| Crystal | Space group | Case | Method | Remark | Result |
|---|---|---|---|---|---|
| HoTa2N4 | Cmcm | - | r2SCAN meta-GGA | - | mean atomic volume 11.6 Å3/atom |
| Ti5Si4 | P41212 | (1 0 1) facet | r2SCAN meta-GGA | - | electron work function 4.58 eV |
| Zn3MnSe4 | P-43m | (1 1 0) facet | r2SCAN meta-GGA | - | γ_surf 0.44 J/m2 |
| VMn2PdP2 | Pmc21 | - | r2SCAN meta-GGA | the magnetic order is undecided | total magnetic moment per atom 0.00 μ_B/atom |
| BaSr2O3 | Fddd | - | diffusion Monte Carlo on cohesion (with LDA's fixed nodes, against r2SCAN) | - | DMC correction to E_coh -0.11 eV/atom |
| Sc2InN | P63/mmc | - | the RPA on the bulk modulus (on r2SCAN's orbitals) | - | random phase approximation (RPA) bulk modulus B 112 GPa |
| Hf4N3 | R3m | - | r2SCAN meta-GGA | - | density 13.55 g cm⁻³; energy relative to the most stable decomposition products 53 meV/atom; cohesive energy E_c 7.33 eV/atom; Fermi-level density of states 0.38 per eV per atom |
| Nb4CrSi3 | I4/mcm | - | r2SCAN meta-GGA | - | shear modulus μ 114 GPa; Young's modulus E 283 GPa |